At the HSE06 level, a Re-for-Al substitution in α-alumina in R-3c (charge +2, spin 1, about C1 symmetry, nucleus: Al with 6 O at 1.84 to 1.96 Å, 3.33 Å from the atom with the most spin, the higher in axial coupling's size of 2 such) (remark: the isotropic part lacks core polarization) shows an isotropic ²⁷Al hyperfine coupling a of 8.89 MHz and an axial ²⁷Al hyperfine coupling b (A∥ = a + 2b) of 1.11 MHz. According to PBEsol on HSE06 geometries, an Ag-for-Al substitution in wurtzite aluminum nitride in P63mc (charge -1, spin 1/2, about C3v symmetry, nucleus: Al with 4 N at 1.86 to 1.91 Å, 1.86 Å from the atom with the most spin, mean of 3 alike) (remark: the isotropic part lacks core polarization) has an isotropic ²⁷Al hyperfine coupling a of -11.0 MHz and an axial ²⁷Al hyperfine coupling b (A∥ = a + 2b) of 0.44 MHz.